Calculated properties

| Compound | Symmetry | Theory | Magnetic moment per atom [μB per atom] |
|---|---|---|---|
| Mg10Ba3Cs4P10 | Immm, No. 71 | LAK | 0.00 |
| Fe3LiK2Se4 | Cm, No. 8 | DFT (r2SCAN) | 0.00 |